NH2NH adsorbed on the (111) face of iridium with an existing adlayer of 3.1 acac/nm², 1.61 nm² cell, acac: acetylacetonate
functional: rev-vdW-DF2
remark: this method missed its lab check on clean surfaces; the layer rearranges into a higher form than its reference, and a lower one may exist; the layer has a lower arrangement that the search missed; the search may have missed a lower arrangement of the layer
formation energy (against NH3(g) and H2(g)): 1.04 eV

interstitial hydrogen near the interface between GeO2 and Ge(110), 4.8 Å into the amorphous GeO2 from interface 2, bonded to 1 O at charge +1, bonded to 1 O at charge -1, Fermi level at the VBM of Ge, against H2 molecules
functional: r²SCAN
remark: one site in one model; its depth differs with its charge; not checked against measurements
formation energy (charge +1): 0.14 eV

COOH(ads) on Ru(0001) at a preadsorbed TMM coverage of 2.9 nm⁻², 1.02 nm² cell, tmm: trimethylenemethane
functional: r2SCAN+rVV10//rev-vdW-DF2
remark: the same calculation in rev-vdW-DF2 missed its lab check on clean surfaces
formation energy (against H2O(g), CH4(g) and H2(g)): 1.46 eV
change in adsorption energy from the clean surface (positive if weaker): 0.36 eV

an O vacancy near the interface of HfO2 on GaN(0001), 3.5 Å into the amorphous HfO2 from interface 2, the N face, (000-1), of GaN against HfO2, at a site bonded to 4 Hf, Fermi level at the VBM of GaN, against O2 molecules
functional: HSE
remark: one site in one model; includes a wider rearrangement of the stack; a nearby site is lower; a lower state of another sort isn't counted; not converged with the cell's size; a lower structure may be missing; not checked against measurements
formation energy (charge +2): -1.80 eV

near-interface O vacancy in HfO2/Ge(001), 1.1 Å into the amorphous HfO2 from interface 2, the lower (001) face of Ge against HfO2, at a site bonded to 1 Ge + 1 Hf, Fermi level at the VBM of Ge, against O2 molecules
functional: HSE
remark: one site in one model; not checked against measurements
formation energy (charge -1): 4.84 eV
formation energy (charge -2): 6.23 eV

interstitial O near the interface of amorphous HfO2 on amorphous InGaZn4O7, 0.5 Å into the amorphous InGaZn4O7 from interface 1, bonded to 2 O at charge +2, bonded to 2 Hf + 1 Zn at charge -2, Fermi level at the VBM of amorphous InGaZn4O7, against O2 molecules
functional: r²SCAN
remark: one site in one model; includes a wider rearrangement of the stack; the defect moves or rebonds away from this site; not checked against measurements
formation energy (charge -2): 2.28 eV

O interstitial near the o-HfO2(100)/a-SiO2 interface, 1.2 Å into the amorphous SiO2 from interface 1, bonded to 2 O at charge +2, bonded to 1 Hf + 1 Si at charge -2, Fermi level at the VBM of orthorhombic HfO2, against O2 molecules
functional: r²SCAN
remark: one site in one model; not checked against measurements
formation energy (charge 0): 0.83 eV
formation energy (charge -1): 2.66 eV

near-interface V_Ga for Si3N4 on polar-face Al0.25Ga0.75N, 3.2 Å into the Al0.25Ga0.75N from interface 1, the metal face, (0001), of Al0.25Ga0.75N against Si3N4, at a site bonded to 4 N, Fermi level at the VBM of Al0.25Ga0.75N, against α-Ga
functional: r²SCAN
remark: one site in one model; a broken-symmetry spin state; not checked against measurements
formation energy (charge +1): 7.17 eV

H interstitial in amorphous InGaZnO4, 10-site average, 1 In and 2 Zn neighboring the hydroxyl O, EF = EC, ½H2 reference
functional: HSE
remark: a learned potential made the glass; not checked against measurements
formation energy (charge +1): -0.61 eV

interstitial oxygen close to the interface between Al2SiO5 and GaN(0001), 1.3 Å into the GaN from interface 2, the N face, (000-1), of GaN against Al2SiO5, bonded to 4 Ga at charge +2, bonded to 3 Ga at charge -2, Fermi level at the VBM of GaN, against O2 molecules
functional: HISS
remark: one site in one model; includes a wider rearrangement of the stack; the defect moves or rebonds away from this site; its depth differs with its charge; not checked against measurements
formation energy (charge +2): -3.08 eV

N on C's site near the interface of SiO2 on the polar faces of 4H-SiC, 3.9 Å into the 4H-SiC from interface 1, the Si face, (0001), of 4H-SiC against SiO2, at a site bonded to 4 Si, Fermi level at the VBM of 4H-SiC, against N2 molecules and graphite
functional: HSE
remark: one site in one model; not checked against measurements
formation energy (charge +1): -2.46 eV
formation energy (charge -1): 3.91 eV

TaF* on Si-terminated TaSi2(10-12) precovered by SiCl* at 2.6 nm⁻², in-plane cell area 1.53 nm²
functional: r2SCAN+rVV10//rev-vdW-DF2
remark: the same calculation in rev-vdW-DF2 missed its lab check on clean surfaces
formation energy (against Ta(s), HF(g) and H2(g)): -2.31 eV
change in adsorption energy from the clean surface (positive if weaker): -0.48 eV